DFT results

Cu2Sb in P4/nmm
functional: PBEsol + SOC
ħω_ph at 50% of cumulative ρ(77 K): 11 meV

Ni3C (nickel carbide) in R-3c
functional: r2SCAN
ħω_ph at 50% of cumulative ρ(77 K): 16 meV

Ca2Pt3ZnSi4 in P-4m2
functional: r2SCAN
ħω_ph at 50% of cumulative ρ(77 K): 8.1 meV

CaNi2P2 in I4/mmm
functional: r2SCAN
ħω_ph at 50% of cumulative ρ(77 K): 16 meV

Ta4C3 in R3m
functional: PBEsol + SOC
ħω_ph at 50% of cumulative ρ(77 K): 16 meV

Ca2Cu6P5 in I4/mmm
functional: r2SCAN
ħω_ph at 50% of cumulative ρ(77 K): 7.4 meV

SrMg in Pm-3m
functional: r2SCAN
ħω_ph at 50% of cumulative ρ(77 K): 11 meV

Pd5Si2 in C2/c
functional: r2SCAN
ħω_ph at 50% of cumulative ρ(77 K): 7.9 meV

Co2AlSi2 in P-3m1
functional: r2SCAN
ħω_ph at 50% of cumulative ρ(77 K): 25 meV

YAg2 in I4/mmm
functional: r2SCAN
ħω_ph at 50% of cumulative ρ(77 K): 10 meV

Zr6C5O in C2/m
functional: r2SCAN
ħω_ph at 50% of cumulative ρ(77 K): 22 meV

CaPdCd in Pnma
functional: r2SCAN
ħω_ph at 50% of cumulative ρ(77 K): 9.2 meV

Zr2Ti2C3 in C2/m
functional: r2SCAN
ħω_ph at 50% of cumulative ρ(77 K): 24 meV

La3S4 in I-43d
functional: r2SCAN
ħω_ph at 50% of cumulative ρ(77 K): 9.6 meV

WGe2 in Pnma
functional: PBEsol + SOC
ħω_ph at 50% of cumulative ρ(77 K): 16 meV

BaGe6 in Cmcm
functional: r2SCAN
ħω_ph at 50% of cumulative ρ(77 K): 8.9 meV

Hf2Zn in I4/mmm
functional: r2SCAN
ħω_ph at 50% of cumulative ρ(77 K): 11 meV

Er4Ni2InGe4 in C2/m
functional: r2SCAN
ħω_ph at 50% of cumulative ρ(77 K): 12 meV

ZrPtAl in P-62c
functional: PBEsol + SOC
ħω_ph at 50% of cumulative ρ(77 K): 11 meV

Ru5Si3 in Pbam
functional: r2SCAN
ħω_ph at 50% of cumulative ρ(77 K): 12 meV

Y4CN in Imma
functional: r2SCAN
ħω_ph at 50% of cumulative ρ(77 K): 16 meV

BaNi2P4 in Immm
functional: r2SCAN
ħω_ph at 50% of cumulative ρ(77 K): 14 meV

LaGe in Cmcm
functional: r2SCAN
ħω_ph at 50% of cumulative ρ(77 K): 12 meV

BaCuIn3 in I4mm
functional: r2SCAN
ħω_ph at 50% of cumulative ρ(77 K): 9.1 meV